Simulation summary

When Bi2 Fe1 Ga1 O6 (space group P21/c) is calculated with r2SCAN+U, the me* (DOS) is 7.1 m_0, the electron effective density of states (Nc) at 300 K is 4.8e+20 cm^-3, the energy difference from the first conduction band to the next with the same spin is 0.00 eV, the effective mass of holes is 2.0 m_0, the mdh* is 4.4 m_0 and the 300 K effective density of valence-band states NV is 2.3e+20 cm^-3.
We ran r2SCAN+rVV10 on Ge1 La1 Sb1 (space group Cmcm) and found that its wavelength of the dip in reflectivity is 480 nm and its reflectance at the dip is 42 %.
We ran DFT-r2SCAN on Ge1 Sc1 Sr1 (space group P4/nmm) and found that its formation energy from the elements is -0.7 eV/atom.
When C9H7FO2S (space group P-1) is calculated with r2SCAN+rVV10, the Vzz(S) is -0.95 ×10²¹ V/m², the EFG asymmetry parameter η at the S site is 0.61, the S quadrupolar coupling constant CQ (absolute value) is 1.59 MHz, the frequency of the uppermost S NQR line is 0.843 MHz, the Vzz(F) is 27.1 ×10²¹ V/m² and the EFG asymmetry parameter η at the F site is 0.20.